First-principles data

NaLi2CuHfSe4 (space group P-42m, tetragonal) was studied in r²SCAN, where its calculated bandgap energy equals 2.48 eV. GeSn2 (space group P-3m1, trigonal) (at 3 GPa) was studied in GGA-PBE, where its calculated bandgap energy equals 0.00 eV. Au2PbS3 (space group Cc) (+1% uniaxial strain along [010]) was studied in HSE06@PBE, where its calculated bandgap energy equals 0.81 eV. Within r²SCAN+SOC, Ni3Ag3Sn2 (space group R3m) (at 20 GPa) is found to have a calculated bandgap energy of 0.00 eV. rock-salt RbI (at 3 GPa) was studied in PBE0@PBE, where its calculated bandgap energy equals 5.94 eV. Experiment gives RbI (rocksalt, Fm-3m) at ambient pressure a band gap of 6.1 eV. Within optB88-vdW, InGaSSe (space group P-6m2, hexagonal) ((0001) plane strained biaxially by +1.5%) is found to have a calculated bandgap energy of 0.27 eV. ZnSiSe3 (space group Cm, monoclinic) was studied in r²SCAN+rVV10, where its calculated bandgap energy equals 0.68 eV. Within GGA-PBEsol, TiCu (space group P-6m2, hexagonal) (at 1.5 GPa) is found to have a calculated bandgap energy of 0.00 eV.